DFT results

According to r²SCAN, the (102) surface of YPd (space group Pnma) has a surface energy of 1.21 J/m².

At the r2SCAN+rVV10 level, AcI3 (space group P63/m) shows a calculated band gap of 3.26 eV.

At the r²SCAN level, C1 Cu1 Ge2 Ta3 (space group Fd3̄m) shows a shear modulus of 94 GPa and a Young's modulus of 243 GPa.

At the r²SCAN level, a chalcopyrite ZnGeP₂(102) slab shows a surface energy of 0.93 J/m².

According to HSE, InAl2SbAs2 (space group Cmc21) has a calculated least direct gap of 1.58 eV and a calculated band gap with spin-orbit coupling of 1.47 eV.

At the r²SCAN level, the strontium aluminum silicide Sr₃Al₁₀Si₂ (space group C2/m) shows a formation energy of -0.26 eV per atom.

At the r²SCAN level, the strontium magnesium cadmium arsenide Sr₇Mg₅Cd₁₂As₁₆ (space group Cm) shows a density of 5.39 g/cm³, an energy above competing phases of 18 meV/atom and a cohesive energy of 2.81 eV/atom.

According to r2SCAN+D4, Ti4Sb7Se17 (space group P3) has a volume of 26.4 Å³ per atom.

According to r²SCAN, Ge1 Hf2 Pt1 Sc1 Si1 (space group Cmcm) has a formation energy of -0.94 eV per atom.

At the r²SCAN level, intermetallic Ti₂Ir₃Al (space group C2/m) shows a volume of 14.5 Å³ per atom.

According to r2SCAN+rVV10, quasi-harmonic to first order, the lead gadolinium selenide PbGd₄Se₃ (space group I4/mmm) has a mean linear thermal expansion at 300 K by r2SCAN of 11.9 10⁻⁶/K, a mean linear thermal expansion from 300 to 1000 K by r2SCAN of 12.3 10⁻⁶/K, a mean Grüneisen parameter at 300 K by r2SCAN of 1.65 and a thermal pressure coefficient at 300 K by r2SCAN of 2.55 MPa/K.

According to r2SCAN+rVV10, the lithium protactinium iodide Li₂PaI₆ (space group P3̄1c) has a density of 5.12 g/cm³, an energy above competing phases of 28 meV/atom and a cohesive energy of 3.33 eV/atom.